Task: estimate the HSE06 result for Al2Dy6O (Fm-3m).
Answer: theoretical bandgap 0.0 eV

Q: What does LDA give for Hg3Be3SeTe5 (P3m1) (+2% axial strain along [0001] at fixed cross-section)?
A: The theoretical bandgap is 0.0 eV.

Q: What does SCAN give for ordered Hf0.5Ti2.5Ga2 (P4/m) (in the HfTi5Si4 lattice)?
A: The theoretical bandgap is 0.0 eV.

Task: estimate the LDA result for Cu4SiGeS6 (P1).
Answer: theoretical bandgap 0.4 eV

Q: What does GW (G0W0@HSE06) give for Zn3Al3Si2TaO14 (P321)?
A: The theoretical bandgap is 6.2 eV.

Task: estimate the HSE06+D3(BJ) result for ordered HfS1.5Te0.5 (C2/m) (uniaxial strain ε = +2% along [010]).
Answer: theoretical bandgap 0.7 eV

Task: estimate the vdW-DF3-opt1 result for ZrWS4 (Cmm2).
Answer: theoretical bandgap 0.0 eV

Task: estimate the PBEsol result for In4Bi3Ni5 (P3m1).
Answer: theoretical bandgap 0.0 eV

Task: estimate the HSE06 result for ZrCaPI (R3m).
Answer: theoretical bandgap 0.0 eV

Q: What does PBEsol give for CrAsSiO (Pmmn) (spins up-down-up-down)?
A: The theoretical bandgap is 0.0 eV.

Task: estimate the LDA result for VF5 (P4/n).
Answer: theoretical bandgap 3.2 eV

Task: estimate the HSE06 result for SrMg2O3 (Immm) (on the lattice of BaMg2O3).
Answer: theoretical bandgap 4.5 eV